Q: What does PBEsol+DMFT give for monoclinic Co₂Cu₄Al (C2/m)?
A: The largest lasting moment of a d shell in the paramagnet is 0.468 μB, the largest instantaneous moment of a d shell is 1.474 μB and the mass enhancement of the quasiparticles is 1.645.

Task: estimate the r2SCAN meta-GGA result for Zn5SeTe4 (Cm) (+1% uniaxial strain along [001]).
Answer: longest distance from Te to its first shell of neighbours 2.666 Å and mean transverse strain -0.225 %

Task: estimate the r2SCAN meta-GGA result for CsCuAs (C2/m) (-1% biaxial strain in the (100) plane).
Answer: density of states within about 0.2 eV of the Fermi level 0.618 states/eV per atom

Q: What does TASK give for orthorhombic AlNbO₄ (Cmcm)?
A: The mean electron effective mass is 2.32 m_e.